DFT results

formula, system, method, remark, result
"Ru (0001), bare", "reaction Hf(NMe2)4 → Hf(NMe2)3* + NMe2* (Hf(NMe2)4 = tetrakis(dimethylamido)hafnium) at a full inhibitor layer of hexanethiol (bound by HexSH → C6H13S* + ½ H2; 5.7 per nm²), less one molecule per cell,, 1.57 nm² supercell", rev-vdW-DF2//r2SCAN+rVV10, "not checked against measurements; a structure isn't fully relaxed; from a constrained structure, not a true saddle", "transition-state energy relative to the separated reactants 6.30 eV; surface reaction barrier starting from the adsorbed state 6.95 eV; ΔE_TS, inhibited minus uninhibited surface, each at its best site 8.86 eV"
OH-terminated amorphous InGaZnO4 (6.9 OH nm⁻²), "reaction [C4H9S]* + Hf(NMe2)4 → NMe2* + [C4H9S]Hf(NMe2)3 (Hf(NMe2)4 = tetrakis(dimethylamido)hafnium) at a full inhibitor layer of butanethiol (bound by BuSH + OH* → C4H9S* + H2O; 5.2 per nm²), 1.16 nm² supercell", rev-vdW-DF2//r2SCAN+rVV10, "not checked against measurements; a higher saddle may lie on the way; from a constrained structure, not a true saddle; one patch of a glass that a learned potential made; the slab has a lower form", transition-state energy relative to the separated reactants 1.85 eV; surface reaction barrier starting from the adsorbed state 2.51 eV
OH-terminated amorphous Al2O3 (7.2 OH nm⁻²), "reaction O-H* + Hf(NMe2)4 → O-Hf(NMe2)3* + HNMe2 (Hf(NMe2)4 = tetrakis(dimethylamido)hafnium) at a full inhibitor layer of butylphosphonic acid (bound by BuPO3H2 + OH* → PC4H10O3* + H2O; 5.4 per nm²), less one molecule per cell,, 1.11 nm² supercell", optB88-vdW//r2SCAN+rVV10, "not checked against measurements; from a constrained structure, not a true saddle; one patch of a glass that a learned potential made; the reference layer relaxed to a lower form; the slab has a lower form", transition-state energy relative to the separated reactants 4.98 eV; surface reaction barrier starting from the adsorbed state 6.21 eV
"Pt (111), bare", "reaction Hf(NMe2)4 → Hf(NMe2)3* + NMe2* (Hf(NMe2)4 = tetrakis(dimethylamido)hafnium) at a full inhibitor layer of butanethiol (bound by BuSH → C4H9S* + ½ H2; 5.4 per nm²), 1.67 nm² supercell", r2SCAN+rVV10, "not checked against measurements; a surface atom is drawn up, over an unknown barrier; from a constrained structure, not a true saddle", "transition-state energy relative to the separated reactants 2.97 eV; surface reaction barrier starting from the adsorbed state 3.60 eV; ΔE_TS, inhibited minus uninhibited surface, each at its best site 6.36 eV"
"amorphous Si3N4, surface groups: 4.3 NH2/nm² + 4.3 NH/nm²", "reaction N-H* + APTES → N-Si(OEt)2(C3H8N)* + EtOH (APTES = (3-aminopropyl)triethoxysilane), 1.16 nm² supercell", r2SCAN+rVV10, this method missed its lab check on barriers; a higher saddle may lie on the way; its edge-sharing tetrahedra may be unusually reactive; one patch of a glass that a learned potential made; the slab has a lower form, transition-state energy relative to the separated reactants 0.13 eV
bare W(110), "reaction Mo(CO)6 → Mo(CO)5* + CO* at a full inhibitor layer of butanal (bound by butanal → C4H7O* + ½ H2; 4.0 per nm²), 1.48 nm² cell", r2SCAN+rVV10, "not checked against measurements; from a constrained structure, not a true saddle; the inhibitors move aside, over an unknown barrier", "transition-state energy relative to the separated reactants 0.70 eV; surface reaction barrier starting from the adsorbed state 1.10 eV; ΔE_TS, inhibited minus uninhibited surface, each at its best site 6.30 eV"
amorphous phase of SiO2, "reaction Si-O + HF → Si-F + H-O of one molecule with one Si-O bond, for one representative 1.62 Å Si–O bond, attacked Si coordinated by 4 O, leaving O by 2 Si, Si–O–Si angle 128°", rev-vdW-DF2 on r2SCAN+rVV10 geometries, "barely checked against measurements; a learned potential made the glass; probably about 0.2 eV too low, to judge by coupled cluster on molecules", saddle-point energy (isolated molecule + pristine glass taken as zero) 0.90 eV; activation energy relative to the molecule's lowest-energy state next to the bond 1.16 eV
OH-terminated amorphous HfO2 (6.7 OH nm⁻²), "reaction O-[C3H9Si]* + HfCpCl3 → O-Hf(C5H5)Cl2* + [C3H9Si]Cl (HfCpCl3 = trichloro(cyclopentadienyl)hafnium) at a full inhibitor layer of (dimethylamino)trimethylsilane (bound by SiMe3(NMe2) + H* → SiC3H9* + C2H7N; 2.5 per nm²), less one molecule per cell,, 1.19 nm² supercell", r2SCAN+rVV10, not checked against measurements; one patch of a glass that a learned potential made, "transition-state energy relative to the separated reactants 0.97 eV; surface reaction barrier starting from the adsorbed state 2.25 eV; energy change of reaction from isolated reactants to adsorbed products -0.44 eV; reaction energy including product desorption, relative to the separated reactants -0.18 eV"
"Mo (110), bare", "reaction [C4H9S]* + SiH2(NEt2)2 → NEt2* + [C4H9S]SiH2(NEt2) (SiH2(NEt2)2 = bis(diethylamino)silane) at a full inhibitor layer of butanethiol (bound by BuSH → C4H9S* + ½ H2; 5.9 per nm²), 1.54 nm² supercell", r2SCAN+rVV10, "not checked against measurements; a structure isn't fully relaxed; from a constrained structure, not a true saddle", transition-state energy relative to the separated reactants 6.87 eV; surface reaction barrier starting from the adsorbed state 7.39 eV
bare TiN(100), "reaction Ru(C6H6)(chd) → Ru(chd)* + C6H6* (Ru(C6H6)(chd) = (benzene)(1,3-cyclohexadiene)ruthenium) at a full inhibitor layer of aniline (bound by aniline → C6H6N* + ½ H2; 4.5 per nm²), less one molecule per cell,, 1.78 nm² cell", optB88-vdW//r2SCAN+rVV10, "not checked against measurements; from a constrained structure, not a true saddle", "transition-state energy relative to the separated reactants 2.24 eV; ΔE_TS, inhibited minus uninhibited surface, each at its best site 3.22 eV"
otherwise H-covered 4H-SiC(0001), "reaction SiH2(g) + CH3* → CH2(SiH3)* (insertion in a surface bond) at a surface Si atom, H* on an Si next to the site, 0.98 nm² cell", RPBE//r2SCAN+rVV10, not checked against measurements; a structure isn't fully relaxed, transition-state energy relative to the separated reactants 0.81 eV
hydroxylated m-ZrO2(-111) with 4.5 bridging OH/nm², "reaction O-H* + MoO2Cl2 → O-MoO2Cl* + HCl at a full inhibitor layer of butylphosphonic acid (bound by BuPO3H2 + OH* → PC4H10O3* + H2O; 4.5 per nm²), 1.33 nm² supercell", optB88-vdW//r2SCAN+rVV10, "not checked against measurements; from a constrained structure, not a true saddle; the reference layer relaxed to a lower form", "transition-state energy relative to the separated reactants 2.95 eV; surface reaction barrier starting from the adsorbed state 3.60 eV; ΔE_TS, inhibited minus uninhibited surface, each at its best site 4.81 eV"
"Cu (111), bare", "reaction [C4H9O3P]H* + MoCl5 → [C4H9O3P]MoCl4* + HCl at a full inhibitor layer of butylphosphonic acid (bound by BuPO3H2 → PC4H10O3* + ½ H2; 5.4 per nm²), 1.48 nm² supercell", optB88-vdW//r2SCAN+rVV10, "not checked against measurements; from a constrained structure, not a true saddle", transition-state energy relative to the separated reactants 2.82 eV
"Co (0001), bare", "reaction Mo(C6H6)2 → Mo(C6H6)* + C6H6*, 0.84 nm² supercell", optB88-vdW//r2SCAN+rVV10, r2SCAN+rVV10 missed its lab check on barriers; a higher saddle may lie on the way; a structure isn't fully relaxed; crowded by its periodic images; the saddle covers only part of the step, transition-state energy relative to the separated reactants -1.19 eV